Simulation summary

Task: estimate the r2SCAN meta-GGA result for ErFe9Ti2 (R-3m) (remark: 4f moments left out).
Answer: net spin moment 1.47 Bohr magnetons per atom

Task: estimate the r²SCAN+D4 result for I2PY2 (R-3m).
Answer: net spin moment 0.00 Bohr magnetons per atom

Task: estimate the r2SCAN meta-GGA result for B53MgY27 (P-6m2).
Answer: net spin moment 0.00 Bohr magnetons per atom

Task: estimate the r2SCAN meta-GGA result for CaIr2Si (I41/amd) (remark: the magnetic order is undecided).
Answer: net spin moment 0.03 Bohr magnetons per atom

Task: estimate the r2SCAN meta-GGA result for O9Sr2V3 (Cc).
Answer: net spin moment 0.00 Bohr magnetons per atom

Task: estimate the r²SCAN+rVV10 result for InLa3Te6 (Cmc21).
Answer: net spin moment 0.00 Bohr magnetons per atom

Task: estimate the r²SCAN+rVV10 result for Sb2Sc7Te2 (Imm2) (remark: the magnetic order is undecided).
Answer: net spin moment 0.09 Bohr magnetons per atom

Q: What does r2SCAN meta-GGA give for GaIrMg2 (Fm-3m)?
A: The net spin moment is 0.00 Bohr magnetons per atom.

Task: estimate the r2SCAN meta-GGA result for Nb5O15Sr4 (C2/c).
Answer: net spin moment 0.00 Bohr magnetons per atom

Q: What does r2SCAN meta-GGA give for Al5Co2Ta (I4/mmm)?
A: The net spin moment is 0.00 Bohr magnetons per atom.

Task: estimate the GGA-PBEsol result for Mg3RhSn (Cmcm).
Answer: net spin moment 0.00 Bohr magnetons per atom

Task: estimate the r²SCAN+rVV10 result for Ag5Mg2Sn (P4/mmm).
Answer: net spin moment 0.00 Bohr magnetons per atom